wurtzite GaN [P6₃mc], Ga-site Ta, charge +1, spin 1/2, about Cs symmetry, nucleus: Ga with 4 N at 1.93 to 1.97 Å, 3.28 Å from the atom with the most spin, mean of 2 alike
functional: DD-PBE0 on HSE06 geometries
remark: the isotropic part lacks core polarization
Fermi contact term for ⁶⁹Ga: 47.3 MHz
⁶⁹Ga anisotropic hyperfine parameter b (A∥ = a + 2b): 2.18 MHz